Compound; Symmetry; Method; Energy above competing phases [meV/atom]
Cu9Sc5Se12; P31m, #157; r2SCAN+rVV10; 39